Computed values

monteponite (cadmium oxide), (001) surface plane, slab thickness = 16.5 Å
functional: SevenNet-0 (machine-learned potential)
surface energy σ: 0.51 J m⁻²
experiment: CdO (Fm-3m): mean surface energy = 0.5 J/m² (rough surface enthalpy from heat of dissolution of powder, heat of solution calorimetry)